compound	space group	system	method	remark	result
B2CTe	-	sheet, two layers, turned 180°, B over B	rev-vdW-DF2	-	calculated band gap 0.00 eV
cubic Laves phase YNi<sub>2</sub>	-	-	rSCAN	doubtful: it includes the strain energy of another functional's geometry	formation energy -0.38 eV/atom
ZrCl<sub>4</sub>	P2/c, monoclinic	-	vdW-DF-cx	-	calculated band gap 3.46 eV
MnCoPt3Ni3	Pmm2	1 + 1 superlattice	PBE	-	density of states within about 0.4 eV of the Fermi level 1.136 states/eV per atom; spin polarisation near the Fermi level -34.07 %; largest spin moment on one atom 3.455 μB
CaBrCl	P2<sub>1</sub>2<sub>1</sub>2, orthorhombic	2:2 superlattice	r2SCAN	-	electron effective mass 0.88 m_e
Hf2Ti2CN	P2	2 + 2 superlattice	LDA	-	formation energy -1.09 eV/atom
GdScO<sub>3</sub>	P3m1, trigonal	1:1 superlattice	B3LYP+D3(BJ)-ATM	-	largest spin moment on one atom 6.834 μB
CoNiGeSi	Pmm2, orthorhombic	-	SCAN	-	volume 11.7 Å³/atom